First-principles data

Crystal	Space group	System	Theory	Remark	Result
HfZrO4 (HZO)	Pc, #7	yttrium on the hafnium site paired with magnesium on the hafnium site, polar orthorhombic phase, Hf and Zr in alternate (001) planes, charge 0, spin 1/2, about C1 symmetry, nucleus: Zr with 7 O at 2.06 to 2.27 Å, 2.1 Å from the atom with the most spin	DD-PBE0 on HSE06 geometries	a lower, rearranged state exists; the isotropic part lacks core polarization	b(⁹¹Zr) (axial hf coupling, A∥ = a + 2b) -0.61 MHz
interstitial N near the interface of SiO2 on Si3N4	-	1.3 Å into the amorphous Si3N4 from interface 1, bonded to 1 N + 1 Si at charge +1, bonded to 1 N + 2 Si at charge -1, Fermi level at the VBM of amorphous Si3N4, against N2 molecules	r²SCAN	one site in one model; not checked against measurements	E_form(q = +1) 2.36 eV; E_form(q = 0) 2.41 eV; E_form(q = -1) 4.44 eV
Pd2Si	P-62m	Pd vacancy	r²SCAN	not checked against measurements; the vibrations may not be converged with the k-points; the crystal distorts easily, so it may depend on the cell; may be far off, as the crystal is nearly unstable	Vineyard prefactor of the jump rate, c-axis hop 0.23 THz
amorphous In-Zn oxide (In:Zn = 1:3)	-	Zn atom (bonded to 4 O; 3.44 Å from the defect) at an O vacancy holding one H (charge +1; as H on metal; the missing O was bonded to 1 In and 3 Zn; nearest metals Zn at 2.0 Å, Zn at 2.1 Å, In at 2.4 Å, Zn at 2.8 Å and Zn at 3.4 Å)	r²SCAN	not checked against measurements; a learned potential made the glass; without the cell's charged background, about 0.2 eV higher per unit of positive charge; with the core hole its sign may differ	initial-state Zn 1s core-level binding energy shift relative to the Zn average in the defect-free film -0.37 eV; change in the atom's initial-state Zn 1s binding energy on introducing the defect 0.16 eV
monoclinic hafnia	P21/c, #14	niobium on the hafnium site paired with magnesium on the hafnium site, -2 charge state, S = 1/2, symmetry close to C1	HSE	-	total net spin on hafnium atoms 0.03 electrons; total net spin on magnesium atoms 0.00 electrons; total net spin on niobium atoms 0.77 electrons; total net spin on oxygen atoms 0.19 electrons
Ge(111) with one H on each top Ge atom	-	etch step (*Ge)2GeI2 + I(g) → (*Ge)GeI3 + *Ge• (I• breaking the Ge-Ge back bond; once the site has reacted with 1 HI), 1.25 nm² supercell	RPBE//r2SCAN+rVV10	not checked against measurements; without the halogen atom's spin-orbit coupling	ΔE_ads before reaction (negative if bound) -0.31 eV; E_rxn at the lowest-energy site found, separated reactants → product -0.60 eV
gaseous AsH(OiPr)2	-	name: diisopropoxyarsine	binary-encounter-Bethe (BEB) theory on Hartree-Fock orbitals with an ωB97M-V threshold	not checked against measurements	electron ionization (EI) cross-section peak energy 79 eV
pristine copper (100) substrate	-	O atom (bonded to 2 H, and to Cu of the surface) of intact adsorbed H2O, adsorbate coverage of 0.99 per nm²	PBEsol ΔSCF on r2SCAN+rVV10 geometries	not checked against measurements	XPS chemical shift of O 1s vs. O bonded to 2 H in H2O(g) (adsorbate-free surface work function added) -1.98 eV
CH3CCH2 adsorbed on Al/Cu-terminated θ-CuAl2(101)	-	-	rev-vdW-DF2	this method missed its lab check	formation energy w.r.t. CH4(g) + H2(g) 2.54 eV
reaction W(CH3C(CH2)(CH3)N)((CH3)3CN)(N(CH3)2)2* → W((CH3)3CN)(N(CH3)2)2* + CH3C(CH2)(CH3)N* on W(110)	-	-	harmonic transition-state theory on r2SCAN+rVV10//rev-vdW-DF2	the same calculation in rev-vdW-DF2 missed its lab check on barriers; the barrier may be far too high, as the top wasn't joined to the reactant; no saddle, as the path falls straight to the products	log10 of the forward rate constant in s⁻¹ at 200 °C 7.4; log10 of the forward rate constant in s⁻¹ at 300 °C 8.5; log10 of the forward rate constant in s⁻¹ at 400 °C 9.2; log10 of the backward rate constant in site⁻¹ s⁻¹ at 300 °C and unit coverages -6.7
(001)-oriented polar orthorhombic Hf0.5Zr0.5O2 (space group Pca2_1) between short-circuited oxygen-terminated IrO2(100) electrodes	-	8 cation planes thick, ordered alloy, rutile IrO2 strained to fit the film, abrupt single-domain model, polarization counted from cubic fluorite, with 1/2 O added and 1/2 H added for each outermost cation at its top interface	TASK on r2SCAN+rVV10 geometries	not checked against measurements; sensitive to spin	Δ[(φ_n,top + φ_n,bottom)/2] between polarization states (up − down) 1.03 eV
fluorinated wurtzite ZnO(0001), with 5.6 bridging F per nm²	-	Cl atom (bonded to 3 Zn of the surface) of reacted SiMe3Cl (split into C3H9FSi (with F from the slab, with no bond to the surface) and Cl (on Zn)), adsorbate coverage of 0.92 per nm²	r2SCAN ΔSCF on r2SCAN+rVV10 geometries	not checked against measurements; the slab has an unscreened polarization field; other products may be lower	Cl 2p3/2 XPS chemical shift from Cl bound to Si in gas-phase chlorotrimethylsilane (TMSCl) -1.02 eV; initial-state part of the Cl 2p3/2 shift (relative to Cl bonded to Si in gaseous SiMe3Cl) 0.85 eV; final-state (screening) part of the Cl 2p3/2 shift (relative to Cl bonded to Si in gaseous SiMe3Cl) -1.87 eV
the gas-phase ligand exchange BBr3 + Al(C2H5)3 → BBr2CH2CH3 + Al(C2H5)2Br	-	-	ωB97X-D3(BJ)	-	d(B–C) of the new bond in the first product 1.56 Å; B–C Mayer bond order in the first product (new bond) 1.17; Hirshfeld charge of B in the first product 0.14 e; Al-Br distance (new bond, second product) 2.27 Å; Mayer bond index for the Al-Br bond formed in the second product 1.12; Hirshfeld partial charge q(Al) in the second product 0.54 e
m-ZrO2 (P21/c)	-	coherent with the (101) plane of the polar phase at -3% biaxial strain, in its own most stable orientation	HSE06 on r2SCAN+rVV10 geometries	not checked against measurements; the monoclinic phase is strongly distorted	energy relative to the polar orthorhombic Pca2_1 film -33.0 meV per formula unit
In2O3 (Ia-3) with Se on 1.04% of the O sites (4.8×10²⁰ cm⁻³)	-	periodic array of neutral dopants, at the undoped r2SCAN lattice, no spin-orbit coupling	LAK on r2SCAN geometries	not checked against measurements	CB group velocity divided by that of the pristine host, corrected for supercell folding and taken at the level one electron per impurity atom would reach 1; conduction-band spectral weight after unfolding, at the energy one electron per impurity atom would reach 98 %; Se character of the CB (at E_F for 1 e⁻ per dopant) 0.7 %; contribution of the replaced host atom to the conduction band before doping, at the Fermi level for one electron per dopant 0.4 %
a 4-layer stack of GaSe in AbbA BccB CbbC BccB stacking	-	sites lettered from the bottom, anions in capitals	DFT-LDA	not checked against measurements	interlayer distance between the facing atomic planes of layers 1 and 2 from the bottom 3.096 Å; interlayer distance between the facing atomic planes of layers 2 and 3 from the bottom 3.142 Å; interlayer distance between the facing atomic planes of layers 3 and 4 from the bottom 3.143 Å